Relaxed structures from a DFT study of these cases:
- the B-O pair (interstitial B and interstitial O) in Ru (P63/mmc); 96-site supercell
- interstitial B in Ru (P63/mmc); 96-site supercell
- interstitial O in Ru (P63/mmc); 96-site supercell

They can include metastable forms, forms that only their symmetry keeps from distorting, and reference structures, such as a clean host or a free molecule. Many lattices were held, and may come from another functional. Learned potentials proposed many of the starting structures, and made any amorphous part.

A supercell with interstitial B and interstitial O (1 B, 1 O and 96 Ru atoms), relaxed in r2SCAN:
98
Lattice="10.8325 0 0 -5.4162 9.3812 0 0 0 12.8055" pbc="T T T"
Ru 5.349 1.309 0.901
Ru 3.887 4.01 0.933
Ru 6.957 4.095 0.901
Ru 8.19 1.526 1.008
Ru -1.324 3.915 1.046
Ru 1.364 8.57 1.046
Ru -0.004 1.566 1.067
Ru 2.714 1.558 1.06
Ru 1.354 3.896 1.065
Ru -2.707 6.285 1.06
Ru 0.002 6.253 1.07
Ru 2.719 6.261 1.065
Ru 5.424 6.251 1.06
Ru -4.059 8.598 1.066
Ru -1.38 8.583 1.06
Ru 4.058 8.602 1.067
O 5.432 3.118 1.702
B 6.722 2.373 2.142
Ru 1.358 0.787 3.198
Ru 4.056 0.771 3.225
Ru 9.495 0.772 3.21
Ru 0.002 3.135 3.199
Ru 2.709 3.136 3.224
Ru -1.352 5.467 3.2
Ru 1.36 5.469 3.202
Ru 4.055 5.467 3.224
Ru 6.776 5.483 3.225
Ru -2.704 7.816 3.202
Ru 0.006 7.819 3.2
Ru 2.703 7.812 3.199
Ru 5.413 7.811 3.198
Ru 6.763 0.688 3.272
Ru 8.202 3.181 3.272
Ru 5.35 3.165 3.633
Ru 0.003 1.563 5.332
Ru 2.702 1.56 5.345
Ru 1.349 3.904 5.343
Ru -2.709 6.259 5.34
Ru -0.002 6.255 5.328
Ru 2.709 6.261 5.343
Ru 5.416 6.261 5.345
Ru -4.065 8.601 5.324
Ru -1.358 8.598 5.34
Ru 4.064 8.597 5.332
Ru 5.407 1.49 5.437
Ru 8.137 1.556 5.358
Ru -1.341 3.919 5.374
Ru 6.829 3.953 5.437
Ru 1.352 8.583 5.374
Ru 3.971 3.961 5.456
Ru 1.35 0.78 7.468
Ru 4.044 0.771 7.485
Ru 6.782 0.772 7.49
Ru 9.483 0.779 7.47
Ru 0.001 3.126 7.471
Ru 2.687 3.119 7.492
Ru 5.413 3.129 7.486
Ru 8.139 3.122 7.49
Ru -1.351 5.478 7.466
Ru 1.35 5.475 7.463
Ru 4.058 5.495 7.492
Ru 6.77 5.493 7.485
Ru -2.713 7.821 7.465
Ru -0.004 7.812 7.466
Ru 2.71 7.818 7.471
Ru 5.416 7.822 7.468
Ru 0.002 1.564 9.599
Ru 2.695 1.561 9.592
Ru 5.413 1.557 9.601
Ru 8.132 1.559 9.595
Ru -1.34 3.916 9.597
Ru 1.344 3.913 9.599
Ru 4.055 3.913 9.605
Ru 6.775 3.915 9.601
Ru -2.697 6.264 9.591
Ru 0.001 6.253 9.596
Ru 2.699 6.261 9.599
Ru 5.412 6.267 9.592
Ru -4.065 8.601 9.599
Ru -1.357 8.585 9.591
Ru 1.355 8.584 9.597
Ru 4.063 8.597 9.599
Ru 1.35 0.783 11.726
Ru 4.019 0.754 11.668
Ru 6.793 0.757 11.68
Ru 9.49 0.775 11.7
Ru 0.006 3.127 11.729
Ru 2.678 3.115 11.698
Ru 5.418 3.126 11.698
Ru 8.157 3.12 11.68
Ru -1.342 5.482 11.727
Ru 1.348 5.476 11.736
Ru 4.058 5.505 11.698
Ru 6.773 5.524 11.668
Ru -2.711 7.819 11.722
Ru -0.002 7.802 11.727
Ru 2.711 7.813 11.729
Ru 5.414 7.821 11.726

A supercell with interstitial B and interstitial O (1 B, 1 O and 96 Ru atoms), relaxed in r2SCAN:
98
Lattice="10.8325 0 0 -5.4162 9.3812 0 0 0 12.8055" pbc="T T T"
O 5.382 3.147 0.393
Ru 8.201 1.519 1.001
Ru 5.346 1.349 1.133
Ru -0.004 1.566 1.066
Ru 2.706 1.556 1.072
Ru -1.335 3.917 1.054
Ru 1.347 3.896 1.072
Ru 6.921 4.077 1.133
Ru -2.704 6.287 1.071
Ru 0.002 6.253 1.061
Ru 2.716 6.266 1.072
Ru 5.422 6.259 1.072
Ru -4.062 8.599 1.065
Ru -1.38 8.58 1.071
Ru 1.357 8.579 1.054
Ru 4.058 8.602 1.066
Ru 3.884 4.012 1.185
B 6.794 2.331 2.208
Ru 1.349 0.784 3.211
Ru 4.019 0.751 3.241
Ru 9.498 0.771 3.217
Ru -0.002 3.134 3.206
Ru 2.684 3.119 3.241
Ru -1.342 5.476 3.208
Ru 1.346 5.477 3.211
Ru 4.057 5.497 3.241
Ru 6.775 5.525 3.241
Ru -2.712 7.82 3.213
Ru 0.003 7.806 3.208
Ru 2.701 7.816 3.206
Ru 5.412 7.82 3.211
Ru 6.784 0.648 3.293
Ru 5.319 3.183 3.286
Ru 8.247 3.182 3.293
Ru 0.003 1.563 5.34
Ru 2.698 1.557 5.346
Ru 8.137 1.556 5.348
Ru 1.346 3.911 5.346
Ru -2.701 6.264 5.347
Ru -0.001 6.255 5.348
Ru 2.702 6.26 5.346
Ru 5.416 6.266 5.346
Ru -4.065 8.601 5.334
Ru -1.359 8.588 5.347
Ru 4.064 8.597 5.34
Ru 5.404 1.552 5.355
Ru -1.327 3.925 5.381
Ru 4.037 3.923 5.377
Ru 6.775 3.925 5.355
Ru 1.353 8.568 5.381
Ru 1.352 0.78 7.47
Ru 4.046 0.77 7.459
Ru 6.784 0.771 7.457
Ru 9.484 0.778 7.466
Ru 0.004 3.124 7.476
Ru 2.69 3.119 7.462
Ru 5.417 3.127 7.46
Ru 8.14 3.121 7.457
Ru -1.35 5.478 7.482
Ru 1.353 5.473 7.48
Ru 4.06 5.492 7.462
Ru 6.772 5.492 7.459
Ru -2.71 7.819 7.471
Ru -0.003 7.811 7.482
Ru 2.713 7.815 7.476
Ru 5.417 7.82 7.47
Ru 5.417 1.486 9.519
Ru 3.998 3.946 9.518
Ru 6.838 3.947 9.519
Ru 0.005 1.562 9.605
Ru 2.702 1.559 9.594
Ru 8.133 1.558 9.591
Ru -1.349 3.908 9.6
Ru 1.354 3.908 9.603
Ru -2.708 6.259 9.601
Ru 0.003 6.253 9.616
Ru 2.709 6.255 9.603
Ru 5.417 6.262 9.594
Ru -4.062 8.6 9.608
Ru -1.358 8.597 9.601
Ru 1.358 8.595 9.6
Ru 4.066 8.596 9.605
Ru 5.414 3.129 11.337
Ru 1.358 0.785 11.739
Ru 4.06 0.768 11.705
Ru 6.769 0.763 11.699
Ru 9.495 0.772 11.702
Ru 0.006 3.131 11.736
Ru 2.701 3.136 11.714
Ru 8.14 3.138 11.699
Ru -1.354 5.474 11.739
Ru 1.361 5.468 11.748
Ru 4.051 5.474 11.714
Ru 6.781 5.482 11.705
Ru -2.708 7.818 11.734
Ru -0.001 7.817 11.739
Ru 2.707 7.81 11.736
Ru 5.416 7.812 11.739

A supercell with interstitial B and interstitial O (1 B, 1 O and 96 Ru atoms), relaxed in r2SCAN:
98
Lattice="10.8325 0 0 -5.4162 9.3812 0 0 0 12.8055" pbc="T T T"
Ru 5.321 1.507 1.023
Ru 8.22 1.507 1.023
Ru -0.006 1.562 1.062
Ru 2.714 1.562 1.062
Ru -1.328 3.918 1.076
Ru 1.354 3.905 1.063
Ru 4.036 3.918 1.076
Ru -2.702 6.277 1.089
Ru -0.006 6.251 1.064
Ru 2.714 6.251 1.064
Ru 5.41 6.277 1.089
Ru -4.062 8.598 1.061
Ru -1.358 8.609 1.066
Ru 1.354 8.576 1.052
Ru 4.066 8.609 1.066
Ru 6.77 4.042 1.392
B 6.77 2.265 2.214
Ru 1.354 0.784 3.192
Ru 4.043 0.771 3.218
Ru 9.498 0.771 3.218
Ru 0.004 3.132 3.204
Ru 2.704 3.132 3.204
Ru -1.347 5.466 3.21
Ru 1.354 5.472 3.201
Ru 4.055 5.466 3.21
Ru -2.699 7.824 3.205
Ru 0.002 7.807 3.198
Ru 2.706 7.807 3.198
Ru 5.407 7.824 3.205
Ru 6.77 0.628 3.295
Ru 5.279 3.149 3.31
Ru 8.262 3.149 3.31
Ru 6.77 5.585 3.293
Ru 0.006 1.562 5.331
Ru 2.702 1.562 5.331
Ru 1.354 3.908 5.339
Ru 0 6.253 5.341
Ru 2.708 6.253 5.341
Ru -4.062 8.601 5.323
Ru -1.356 8.595 5.341
Ru 4.064 8.595 5.341
Ru 5.406 1.549 5.366
Ru 8.135 1.549 5.366
Ru -1.328 3.919 5.379
Ru 4.036 3.919 5.379
Ru 6.77 3.919 5.352
Ru -2.694 6.268 5.352
Ru 5.402 6.268 5.352
Ru 1.354 8.562 5.384
Ru 1.354 0.78 7.46
Ru 4.051 0.774 7.463
Ru 6.77 0.771 7.461
Ru 9.489 0.774 7.463
Ru 0.011 3.122 7.465
Ru 2.697 3.122 7.465
Ru 5.41 3.125 7.469
Ru 8.131 3.125 7.469
Ru -1.346 5.478 7.467
Ru 1.354 5.472 7.471
Ru 4.054 5.478 7.467
Ru 6.77 5.483 7.467
Ru -2.708 7.828 7.464
Ru -0.004 7.812 7.475
Ru 2.712 7.812 7.475
Ru 5.416 7.828 7.464
Ru 5.412 1.534 9.564
Ru 8.129 1.534 9.564
Ru 0.012 1.561 9.592
Ru 2.696 1.561 9.592
Ru -1.324 3.923 9.57
Ru 1.354 3.911 9.6
Ru 4.033 3.923 9.57
Ru 6.77 3.91 9.563
Ru -2.681 6.276 9.564
Ru 0.002 6.253 9.597
Ru 2.706 6.253 9.597
Ru 5.389 6.276 9.564
Ru -4.062 8.608 9.595
Ru -1.356 8.596 9.598
Ru 1.354 8.596 9.597
Ru 4.064 8.596 9.598
Ru 5.252 3.034 11.605
Ru 8.289 3.034 11.605
Ru 6.77 5.681 11.592
Ru 1.354 0.784 11.737
Ru 4.049 0.765 11.695
Ru 6.77 0.763 11.718
Ru 9.491 0.765 11.695
Ru 0.009 3.136 11.73
Ru 2.699 3.136 11.73
Ru -1.35 5.476 11.731
Ru 1.354 5.469 11.744
Ru 4.058 5.476 11.731
Ru -2.695 7.818 11.735
Ru -0.006 7.814 11.735
Ru 2.714 7.814 11.735
Ru 5.403 7.818 11.735
O 6.77 3.933 12.334

A supercell with interstitial B and interstitial O (1 B, 1 O and 96 Ru atoms), relaxed in r2SCAN:
98
Lattice="10.8325 0 0 -5.4162 9.3812 0 0 0 12.8055" pbc="T T T"
Ru -1.354 8.596 0.678
Ru 5.311 1.518 0.98
Ru 8.223 1.506 1.007
Ru 2.719 1.565 1.04
Ru 6.768 4.019 1.01
Ru -2.722 6.258 1.047
Ru 0.011 6.256 1.043
Ru -4.069 8.594 1.044
Ru 1.357 8.57 1.033
Ru 0 1.559 1.069
Ru -1.333 3.927 1.055
Ru 1.357 3.907 1.069
Ru 4.04 3.919 1.056
Ru 2.706 6.258 1.069
Ru 5.427 6.26 1.07
Ru 4.067 8.6 1.069
B 6.764 2.334 2.122
O -1.343 8.601 2.559
Ru 1.347 0.791 3.206
Ru 9.499 0.766 3.214
Ru -0.002 3.135 3.201
Ru 2.709 3.128 3.204
Ru -1.353 5.466 3.203
Ru 1.351 5.463 3.207
Ru 4.059 5.469 3.199
Ru 6.779 5.492 3.22
Ru 2.709 7.825 3.205
Ru 5.413 7.825 3.207
Ru 6.769 0.678 3.275
Ru 4.04 0.955 3.349
Ru 5.326 3.182 3.273
Ru 8.214 3.18 3.26
Ru -2.86 7.735 3.326
Ru 0.167 7.716 3.335
Ru 0 1.563 5.349
Ru 1.354 3.906 5.342
Ru 2.717 6.25 5.348
Ru 5.407 6.253 5.348
Ru 4.064 8.596 5.345
Ru 2.679 1.581 5.377
Ru 5.429 1.576 5.39
Ru 8.136 1.559 5.361
Ru -1.339 3.918 5.377
Ru 4.044 3.928 5.381
Ru 6.77 3.92 5.355
Ru -2.711 6.232 5.374
Ru 0.003 6.225 5.376
Ru -4.09 8.612 5.365
Ru -1.355 8.595 5.38
Ru 1.381 8.589 5.404
Ru 1.345 0.783 7.479
Ru 4.058 0.787 7.475
Ru 6.777 0.783 7.481
Ru 9.48 0.778 7.472
Ru 0.002 3.126 7.474
Ru 2.702 3.135 7.479
Ru 5.415 3.137 7.48
Ru 8.126 3.127 7.474
Ru -1.355 5.467 7.482
Ru 1.361 5.465 7.477
Ru 4.061 5.474 7.483
Ru 6.763 5.47 7.476
Ru -2.717 7.814 7.473
Ru 0.006 7.81 7.478
Ru 2.719 7.809 7.48
Ru 5.408 7.814 7.475
Ru -0.001 1.567 9.599
Ru 2.691 1.574 9.587
Ru 5.426 1.571 9.588
Ru 8.129 1.565 9.601
Ru -1.351 3.907 9.603
Ru 1.352 3.909 9.604
Ru 4.059 3.912 9.613
Ru 6.771 3.91 9.603
Ru -2.709 6.242 9.589
Ru 0.003 6.237 9.591
Ru 2.708 6.251 9.613
Ru 5.412 6.255 9.609
Ru -4.077 8.604 9.588
Ru -1.355 8.595 9.59
Ru 1.368 8.6 9.592
Ru 4.064 8.596 9.602
Ru 4.049 0.841 11.626
Ru 1.346 0.786 11.726
Ru 6.776 0.775 11.713
Ru 9.497 0.772 11.703
Ru 0.002 3.128 11.738
Ru 2.701 3.128 11.731
Ru 5.409 3.133 11.72
Ru 8.135 3.133 11.726
Ru -1.35 5.469 11.726
Ru 1.354 5.469 11.74
Ru 4.06 5.475 11.744
Ru 6.773 5.489 11.703
Ru -2.769 7.786 11.651
Ru 0.062 7.779 11.653
Ru 2.71 7.817 11.731
Ru 5.416 7.819 11.732

A supercell with interstitial B and interstitial O (1 B, 1 O and 96 Ru atoms), relaxed in r2SCAN:
98
Lattice="10.8325 0 0 -5.4162 9.3812 0 0 0 12.8055" pbc="T T T"
Ru 5.312 1.497 1.029
Ru 8.219 1.507 0.999
Ru -1.335 3.925 1.05
Ru 4.038 3.917 1.049
Ru 6.769 4.018 1
Ru -0.001 1.557 1.063
Ru 2.714 1.566 1.091
Ru 1.356 3.906 1.065
Ru -2.724 6.257 1.085
Ru 0.008 6.253 1.089
Ru 2.706 6.255 1.063
Ru 5.426 6.258 1.064
Ru -4.068 8.593 1.088
Ru 1.355 8.564 1.076
Ru 4.067 8.598 1.062
Ru -1.351 8.595 1.452
B 6.763 2.34 2.123
Ru 1.345 0.79 3.21
Ru 9.499 0.77 3.208
Ru -0.005 3.132 3.198
Ru 2.71 3.131 3.204
Ru -1.353 5.463 3.209
Ru 1.353 5.469 3.207
Ru 4.059 5.467 3.192
Ru 6.772 5.494 3.216
Ru 2.706 7.82 3.204
Ru 5.414 7.82 3.206
Ru 6.773 0.678 3.271
Ru 4.039 0.837 3.302
Ru 5.319 3.181 3.263
Ru 8.216 3.179 3.256
Ru -2.768 7.785 3.285
Ru 0.07 7.778 3.289
Ru -0.001 1.566 5.34
Ru 1.352 3.907 5.337
Ru 6.77 3.92 5.348
Ru 2.712 6.255 5.331
Ru 5.414 6.258 5.332
Ru -4.077 8.606 5.347
Ru 4.066 8.599 5.338
Ru 2.69 1.573 5.356
Ru 5.418 1.568 5.365
Ru 8.137 1.56 5.35
Ru -1.338 3.916 5.368
Ru 4.045 3.921 5.365
Ru -2.71 6.245 5.354
Ru 0.001 6.241 5.354
Ru -1.356 8.595 5.352
Ru 1.368 8.583 5.386
Ru 1.345 0.786 7.46
Ru 4.059 0.788 7.469
Ru 6.778 0.785 7.462
Ru 9.481 0.781 7.467
Ru 0.003 3.128 7.472
Ru 2.703 3.138 7.468
Ru 5.417 3.139 7.465
Ru 8.127 3.129 7.469
Ru -1.354 5.469 7.467
Ru 1.362 5.467 7.467
Ru 4.062 5.477 7.465
Ru 6.764 5.471 7.464
Ru -2.715 7.817 7.467
Ru 0.006 7.812 7.472
Ru 2.721 7.811 7.469
Ru 5.41 7.815 7.464
Ru 0.001 1.565 9.59
Ru 2.678 1.584 9.562
Ru 5.441 1.581 9.563
Ru 8.128 1.564 9.591
Ru -1.351 3.91 9.596
Ru 1.354 3.911 9.601
Ru 4.059 3.92 9.595
Ru 6.771 3.91 9.597
Ru -2.709 6.231 9.568
Ru 0.006 6.224 9.57
Ru 2.715 6.248 9.597
Ru 5.408 6.253 9.593
Ru -4.088 8.612 9.569
Ru -1.354 8.598 9.564
Ru 1.383 8.608 9.569
Ru 4.065 8.595 9.596
Ru 4.055 0.96 11.581
Ru -2.865 7.734 11.609
Ru 0.161 7.724 11.61
Ru 1.348 0.785 11.73
Ru 6.77 0.769 11.715
Ru 9.498 0.767 11.7
Ru 0.006 3.13 11.734
Ru 2.697 3.126 11.731
Ru 5.413 3.129 11.716
Ru 8.131 3.134 11.72
Ru -1.351 5.472 11.729
Ru 1.349 5.464 11.741
Ru 4.061 5.474 11.737
Ru 6.776 5.485 11.696
Ru 2.713 7.82 11.729
Ru 5.415 7.824 11.731
O -1.351 8.605 12.379

A supercell with interstitial B and interstitial O (1 B, 1 O and 96 Ru atoms), relaxed in r2SCAN:
98
Lattice="10.8325 0 0 -5.4162 9.3812 0 0 0 12.8055" pbc="T T T"
Ru 5.318 1.468 1.041
Ru 8.217 1.514 1.013
Ru -0.005 1.56 1.064
Ru 2.709 1.565 1.073
Ru -1.341 3.923 1.055
Ru 1.357 3.901 1.071
Ru 3.964 3.885 1.109
Ru 6.82 4.018 1.054
Ru -2.682 6.278 1.101
Ru 0 6.251 1.069
Ru 2.688 6.269 1.101
Ru 5.43 6.328 1.149
Ru -4.068 8.596 1.071
Ru -1.364 8.602 1.071
Ru 1.355 8.577 1.055
Ru 4.065 8.607 1.071
B 6.76 2.351 2.138
Ru 1.351 0.786 3.204
Ru 4.037 0.765 3.225
Ru 9.499 0.772 3.218
Ru -0.005 3.132 3.203
Ru 2.701 3.128 3.211
Ru -1.347 5.469 3.207
Ru 1.348 5.473 3.212
Ru 4.049 5.47 3.217
Ru 6.782 5.506 3.236
Ru -2.703 7.823 3.213
Ru 0.004 7.818 3.199
Ru 2.699 7.823 3.21
Ru 5.411 7.828 3.213
Ru 6.776 0.673 3.265
Ru 5.316 3.181 3.275
Ru 8.224 3.179 3.268
Ru 0.004 1.563 5.338
Ru 2.699 1.564 5.337
Ru 1.352 3.904 5.337
Ru -2.702 6.262 5.347
Ru -0.001 6.258 5.339
Ru 2.71 6.256 5.343
Ru 5.415 6.261 5.346
Ru -4.065 8.603 5.33
Ru -1.354 8.594 5.342
Ru 4.068 8.599 5.34
Ru 5.407 1.556 5.353
Ru 8.135 1.561 5.352
Ru -1.338 3.916 5.371
Ru 4.043 3.918 5.38
Ru 6.771 3.919 5.357
Ru 1.352 8.579 5.371
Ru 1.351 0.782 7.466
Ru 4.053 0.773 7.461
Ru 6.779 0.773 7.463
Ru 9.486 0.782 7.467
Ru 0.004 3.122 7.47
Ru 2.702 3.125 7.477
Ru 5.416 3.126 7.476
Ru 8.128 3.127 7.477
Ru -1.342 5.472 7.465
Ru 1.349 5.471 7.464
Ru 4.062 5.475 7.476
Ru 6.772 5.477 7.472
Ru -2.707 7.827 7.463
Ru 0 7.813 7.471
Ru 2.71 7.821 7.469
Ru 5.418 7.82 7.475
Ru 5.417 1.534 9.555
Ru 0.004 1.564 9.606
Ru 2.7 1.56 9.594
Ru 8.131 1.56 9.595
Ru -1.346 3.908 9.596
Ru 1.351 3.907 9.597
Ru 4.054 3.907 9.592
Ru 6.777 3.908 9.592
Ru -2.683 6.269 9.555
Ru 0.004 6.254 9.597
Ru 2.696 6.26 9.574
Ru 5.415 6.261 9.593
Ru -4.061 8.603 9.597
Ru -1.352 8.593 9.59
Ru 1.354 8.593 9.597
Ru 4.066 8.599 9.594
Ru 5.407 2.893 11.649
Ru 6.956 5.603 11.644
Ru 1.358 0.78 11.738
Ru 4.049 0.762 11.699
Ru 6.765 0.765 11.718
Ru 9.488 0.768 11.704
Ru 0.003 3.136 11.737
Ru 2.676 3.11 11.719
Ru 8.16 3.115 11.705
Ru -1.35 5.483 11.733
Ru 1.356 5.476 11.743
Ru 3.884 5.578 11.685
Ru -2.7 7.817 11.733
Ru -0.001 7.812 11.731
Ru 2.706 7.808 11.733
Ru 5.415 7.844 11.726
O 5.446 4.66 12.449
